{"formula": "CoTe", "sg": "P4/nmm, No. 129", "case": "freestanding sheet, thickness of 4 layers", "xc": "rVV10", "energy of cleavage [J/m²]": 0.65}
{"formula": "(10-10)-oriented AlInAg2Sc4 surface", "sg": "R-3m, No. 166", "case": "5.6 Å slab", "xc": "DFT-r2SCAN", "electron work function [eV]": 3.70}
{"formula": "LaIr3Zn2", "sg": "P6/mmm", "xc": "DFT-HSE06", "mean density of states in a window of roughly ±0.4 eV centred on E_F [states/eV per atom]": 0.516}
{"formula": "AlInTe3", "sg": "P21/c, No. 14", "xc": "DFT-r2SCAN", "m_h* (harmonic average over directions) [m_e]": 0.687}
{"formula": "(001)-oriented SnCuPd surface", "sg": "I4/mmm, No. 139", "case": "13.5 Å slab", "xc": "DFT-HSE06", "remark": "doubtful", "mean density of states in a window of roughly ±0.2 eV centred on E_F [states/eV per atom]": 0.434}
{"formula": "HMnNiO3", "sg": "Cmc21", "case": "neutral Ni vacancy, 24-atom cell", "xc": "PBEsol+DMFT", "maximum PM-phase persistent d-shell moment [μB]": 3.878, "maximum instantaneous local moment of a d shell [μB]": 3.963}
{"formula": "Pb2SSe", "sg": "Cmmm", "xc": "DFT-HSE06", "heat of formation [eV atom⁻¹]": -0.58}
{"formula": "Na2ThP2", "sg": "P-3m1", "xc": "DFT-r2SCAN", "calculated E_gap [eV]": 1.73}
{"formula": "(11-20)-oriented hcp Au surface", "case": "8.5 Å slab", "xc": "DFT-HSE06", "remark": "doubtful", "mean density of states in a window of roughly ±0.2 eV centred on E_F [states/eV per atom]": 0.157}
{"formula": "BeMg3Po4", "sg": "P-43m, No. 215", "xc": "PET-MAD-S 1.6 (machine-learned potential)", "compression modulus [GPa]": 34}
{"formula": "(100)-oriented Al4CuPt surface", "sg": "C2/m, No. 12", "case": "20.2 Å slab", "xc": "r²SCAN+D3(BJ)-ATM", "surface energy γ [J/m²]": 1.55}
{"formula": "AlGa4P2As3", "sg": "Imm2, No. 44", "case": "Bi dopant on an As site (site 2 of 3), site fraction 1/15", "xc": "PET-MAD-S 1.6+D3(BJ) (machine-learned potential)", "substitutional energy [eV]": 1.63}
{"formula": "(001)-oriented low-cristobalite BeF2 surface", "case": "6.6 Å slab", "xc": "DFT-HSE06", "calculated E_gap [eV]": 9.10}
{"formula": "(010)-oriented Cu2I3 surface", "sg": "Cc, No. 9", "case": "12.3 Å slab", "xc": "r²SCAN+SOC", "remark": "doubtful: it includes the strain energy of another functional's geometry", "surface energy γ [J/m²]": 0.15}
{"formula": "(100)-oriented Zr2N2O surface", "sg": "I4/mmm, No. 139", "case": "8.0 Å slab", "xc": "HISS", "remark": "doubtful: it includes the strain energy of another functional's geometry", "surface energy γ [J/m²]": 1.18}
{"formula": "Ga2IrCr", "sg": "Fm-3m, No. 225", "xc": "DFT-PBEsol", "remark": "without LO-TO splitting", "highest phonon wavenumber at q = 0 (without LO–TO splitting) [cm^-1]": 232}